Calculated properties

Task: estimate the B3LYP-D4/C-PCM with no outer waters result for [MoF(OH)5]²⁻ in aqueous solution (spin-1 octahedral complex).
Answer: distance from the most positive H to its bonded O atom 0.970 Å, zero-point energy (ZPE) 168.9 kJ/mol and coordination number of the Mo center 6

Task: estimate the B3LYP-D4/C-PCM with no outer waters result for aqueous [CrCl2(H2O)3] (square pyramidal, quintet).
Answer: distance from the most positive H to its bonded O atom 0.972 Å, zero-point energy (ZPE) 196.7 kJ/mol and coordination number of the Cr center 5

Task: estimate the B3LYP-D4/C-PCM with no outer waters result for [Sb(C4H3O6)(OH)]- in aqueous media (distorted trigonal pyramidal, singlet, ligand bound by 1 alcohol O and 1 carboxyl O, protonated at alcohol O; ligand, in any protonation state: L-tartrate).
Answer: distance from the most positive H to its bonded O atom 0.984 Å, zero-point energy (ZPE) 245.8 kJ/mol and coordination number of the Sb center 3

Task: estimate the B3LYP-D4/C-PCM with no outer waters result for [SiO2(OH)2]²⁻ in aqueous solution (tetrahedral, S = 0).
Answer: distance from the most positive H to its bonded O atom 0.967 Å, zero-point energy (ZPE) 88.7 kJ/mol and coordination number of the Si center 4

Q: What does B3LYP-D4/C-PCM with no outer waters give for the aqueous species NiBr(H2O)5⁺ (spin-1 octahedral complex)?
A: The distance from the most positive H to its bonded O atom is 0.972 Å, the zero-point energy (ZPE) is 326.0 kJ/mol and the coordination number of the Ni center is 6.

Task: estimate the B3LYP-D4/C-PCM with no outer waters result for aqueous [NbO(C2O4)(OH)2(H2O)]⁻ (distorted octahedral, singlet, ligand bound by 2 carboxyl O; ligand, in any protonation state: oxalate).
Answer: distance from the most positive H to its bonded O atom 0.971 Å, zero-point energy (ZPE) 207.5 kJ/mol and coordination number of the Nb center 6

Q: What does B3LYP-D4/C-PCM with no outer waters give for aqueous [Ge(HPO4)(OH)3]⁻ (tetrahedral, singlet, ligand bound by 1 phosphoryl O, protonated at phosphoryl O; ligand, in any protonation state: phosphate)?
A: The distance from the most positive H to its bonded O atom is 0.972 Å, the zero-point energy (ZPE) is 178.8 kJ/mol and the coordination number of the Ge center is 4.

Q: What does B3LYP-D4/C-PCM with no outer waters give for the [Ti(NH3)(H2O)5]3+ cation in aqueous media (octahedral structure, 2S + 1 = 2)?
A: The distance from the most positive H to its bonded O atom is 0.972 Å, the zero-point energy (ZPE) is 421.1 kJ/mol and the coordination number of the Ti center is 6.

Task: estimate the B3LYP-D4/C-PCM with no outer waters result for [Hf(C6H4O2)(OH)3(H2O)]- in aqueous media (distorted octahedral, singlet, ligand bound by 2 phenolic O; ligand, in any protonation state: catecholate).
Answer: distance from the most positive H to its bonded O atom 0.971 Å, zero-point energy (ZPE) 383.2 kJ/mol and coordination number of the Hf center 6

Q: What does B3LYP-D4/C-PCM with no outer waters give for [MnCl(H2O)5]²⁺ dissolved in water (octahedrally coordinated, four unpaired electrons, S = 2)?
A: The distance from the most positive H to its bonded O atom is 0.975 Å, the zero-point energy (ZPE) is 328.5 kJ/mol and the coordination number of the Mn center is 6.

Q: What does B3LYP-D4/C-PCM with no outer waters give for the aqueous species Cu(CN)(H2O)4⁺ (square pyramidal, doublet, ligand bound by 1 C; ligand, in any protonation state: cyanide)?
A: The distance from the most positive H to its bonded O atom is 0.973 Å, the zero-point energy (ZPE) is 278.9 kJ/mol and the coordination number of the Cu center is 5.

Q: What does B3LYP-D4/C-PCM with no outer waters give for aqueous [Ru(C4H3O6)(H2O)3] (octahedral, doublet, ligand bound by 1 alcohol O and 2 carboxyl O, protonated at alcohol O; ligand, in any protonation state: L-tartrate)?
A: The distance from the most positive H to its bonded O atom is 0.972 Å, the zero-point energy (ZPE) is 412.0 kJ/mol and the coordination number of the Ru center is 6.

Q: What does B3LYP-D4/C-PCM with no outer waters give for aqueous [Ru(NCS)(H2O)5]²⁺ (octahedral, doublet, ligand bound by 1 N; ligand, in any protonation state: thiocyanate)?
A: The distance from the most positive H to its bonded O atom is 0.974 Å, the zero-point energy (ZPE) is 366.1 kJ/mol and the coordination number of the Ru center is 6.